Simulation summary

When Co diffusion by exchange with a vacancy in tetragonal niobium trialuminide (I4/mmm) (occupying the Al lattice site, associated with a missing Al atom) is calculated with RPBE on r²SCAN geometries (remark: not checked against measurements; activation energies built on it missed their lab check), the migration barrier within the (001) plane is 1.20 eV, the E_m (3D), upper bound is 1.36 eV and the E_saddle,max (solute hops) − E_min (solute–vacancy pair) is 1.20 eV.

When In hopping between interstitial positions in θ-aluminum(III) oxide (path: the lowest for long-range travel along one line, charge +1) is calculated with DFT (PBEsol) (remark: not checked against measurements), the diffusion barrier is 0.88 eV.

When Mo hopping between interstitial positions in c-boron nitride (path: the lowest for long-range travel, charge +2) is calculated with hybrid DFT (HSE06) (remark: not checked against measurements), the diffusion barrier is 1.60 eV.

We ran RPBE on r²SCAN geometries on Sb diffusion by exchange with a vacancy in hexagonal zirconium boride (P6/mmm) (occupying the Zr lattice site, associated with a missing Zr atom) (remark: not checked against measurements; an upper bound; activation energies built on it missed their lab check) and found that its migration barrier within the (001) plane is 4.80 eV, its E_m (3D), upper bound is 8.12 eV and its E_saddle,max (solute hops) − E_min (solute–vacancy pair) is 0.88 eV.

We ran optB86b-vdW on r²SCAN geometries on Cr migration by the vacancy mechanism in Ru2Al3 (I4/mmm) (on Ru's site, paired with a vacancy of Ru) (remark: not checked against measurements; an upper bound; activation energies built on it missed their lab check) and found that its migration barrier within the (001) plane is 2.99 eV, its E_m (3D), upper bound is 6.23 eV and its E_saddle,max (solute hops) − E_min (solute–vacancy pair) is 2.70 eV.

We ran RPBE on r²SCAN geometries on Cr migration by the interstitial mechanism in CoSi2 (Fm-3m) (remark: not checked against measurements) and found that its E_m (3D) is 2.96 eV and its solution energy at the highest saddle point, relative to bulk Cr is 2.50 eV.

We ran RPBE on r²SCAN geometries on Sb diffusion by exchange with a vacancy in hexagonal hafnium metal (P63/mmc) (occupying the Hf lattice site, associated with a missing Hf atom) (remark: not checked against measurements) and found that its migration barrier within the (001) plane is 0.94 eV, its E_m (3D), upper bound is 1.07 eV, its E_saddle,max (solute hops) − E_min (solute–vacancy pair) is 0.82 eV and its solute–vacancy binding energy (positive = attractive) is 0.26 eV.

When vacancy-assisted diffusion of substitutional Li on Be sites in bromellite (beryllium monoxide) (path: the lowest for long-range travel within one plane, charge -3) is calculated with hybrid DFT (HSE06) (remark: the pair may not be bound; not checked against measurements), the diffusion barrier is 1.71 eV.

We ran DFT (r2SCAN) on Au diffusion by exchange with a vacancy in hexagonal osmium (P63/mmc) (occupying the Os lattice site, associated with a missing Os atom) (remark: not checked against measurements) and found that its migration barrier within the (001) plane is 3.22 eV, its E_m (3D), upper bound is 3.42 eV, its E_saddle,max (solute hops) − E_min (solute–vacancy pair) is 1.79 eV and its solute–vacancy binding energy (positive = attractive) is 0.65 eV.

We ran PBEsol on r²SCAN geometries on Pt migration by the vacancy mechanism in NbB2 (P6/mmm) (on Nb's site, paired with a vacancy of Nb) (remark: not checked against measurements; activation energies built on it missed their lab check) and found that its migration barrier within the (001) plane is 5.23 eV, its E_m (3D), upper bound is 8.02 eV and its E_saddle,max (solute hops) − E_min (solute–vacancy pair) is 0.62 eV.

When W hopping between interstitial positions in hexagonal Ta5N6 (P63/mcm) is calculated with PBEsol on r²SCAN geometries (remark: not checked against measurements; a lower path may be missing; may be a little too low, as the path may rely on the cell's periodic images), the migration barrier within the (001) plane is 4.24 eV, the E_m (3D), upper bound is 6.26 eV and the solution energy at the highest saddle point, relative to bulk W is 7.47 eV.

We ran DFT (r2SCAN) on Mo migration by the vacancy mechanism in V2AlC (P63/mmc) (on Al's site, paired with a vacancy of Al) (remark: not checked against measurements; activation energies built on it missed their lab check) and found that its migration barrier within the (001) plane is 1.34 eV and its E_saddle,max (solute hops) − E_min (solute–vacancy pair) is 1.34 eV.

We ran optB86b-vdW on r²SCAN geometries on Ir diffusion by exchange with a vacancy in orthorhombic nickel monosilicide (Pnma) (Ni-substitutional, in a pair with V_Ni, axes chosen so that c > a > b) (remark: not checked against measurements; activation energies built on it missed their lab check) and found that its activation energy for migration in the [100] direction is 2.79 eV, its E_m (3D), upper bound is 2.92 eV and its E_saddle,max (solute hops) − E_min (solute–vacancy pair) is 2.92 eV.

When Os hopping between interstitial positions in orthorhombic molybdenum hemicarbide (Pbcn) (setting with a shortest and b longest) is calculated with RPBE on r²SCAN geometries (remark: not checked against measurements), the activation energy for migration in the [001] direction is 0.55 eV, the E_m (3D) is 1.31 eV and the solution energy at the highest saddle point, relative to bulk Os is 6.64 eV.

When Ti diffusion by exchange with a vacancy in hexagonal vanadium(III) nitride (P-6m2) (occupying the V lattice site, associated with a missing V atom) is calculated with optB86b-vdW on r²SCAN geometries (remark: not checked against measurements; activation energies built on it missed their lab check), the migration barrier within the (001) plane is 2.60 eV, the E_m (3D), upper bound is 2.77 eV and the E_saddle,max (solute hops) − E_min (solute–vacancy pair) is 2.09 eV.

When diffusion of the interstitial N along the coincidence interface of tetragonal MoSi2(110) with Ru(0001) (near-coincidence match 7:19, rotated through 4.2°, Ru layer strained in plane by 1.6% and 1.3%) is calculated with DFT (PBEsol) (remark: the same calculation in r2SCAN missed its lab check; an idealized interface), the migration barrier E_m, [-111] direction is 1.63 eV, the migration activation energy in-plane, at right angles to [-111] is 1.63 eV, the minimum migration barrier over directions, relative to the bulk value is 0.69 eV and the migration barrier in the easiest direction minus the bulk's, plus the segregation energy is -1.71 eV.